DFT results

PET-OMat-S (machine-learned potential) run on VPt2SSe5, neutral Se vacancy (site 5 of 5) in a sheet, 27-atom cell, from the pure elements finished: formation energy = 1.0 eV
TM run on ZrV3Mo2N6 (P3m1), neutral V vacancy (site 2 of 3), 48-atom cell, from the pure elements (remark: doubtful: it includes the strain energy of another functional's geometry) finished: formation energy = 3.4 eV